Q: What does optB88-vdW//r²SCAN+rVV10 give for the reaction O-H* + HfCp2Cl2 → O-Hf(C5H5)2Cl* + HCl (HfCp2Cl2 = dichlorobis(cyclopentadienyl)hafnium) on disordered RuO2 layer on Ru(0001), with 3.8 OH per nm² (a model of ruthenium's native oxide) (1.57 nm² cell) (remark: r2SCAN+rVV10 missed its lab check on barriers; a lower path may exist; includes a rearrangement of the surface; its electronic state is in doubt; one patch of a glass that a learned potential made)?
A: The activation barrier (from the adsorbed state) is 0.72 eV.

Q: What does transition-state theory on r²SCAN+rVV10 give for the reaction C4H11O3Si* + H2 → Si(nBu)(OH)3 + H* at a full inhibitor layer of butyltrihydroxysilane (bound by Si(nBu)(OH)3 → SiC4H11O3* + H*; 2.8 per nm²) on methylated amorphous SiO<sub>2</sub> as a model for SiOCH, with 2.8 Si–CH<sub>3</sub> nm⁻² and 1.4 OH nm⁻² (cell footprint 1.45 nm², gas pressure set to 10 Pa) (remark: this method missed its lab check on layers' densities and losses; one patch of a glass that a learned potential made; the slab may have a lower form)?
A: The log10 of the rate constant of desorption of the gaseous product in s⁻¹ (250 °C) is 10.1 and the log10 of the reaction probability per collision (250 °C) is -27.2.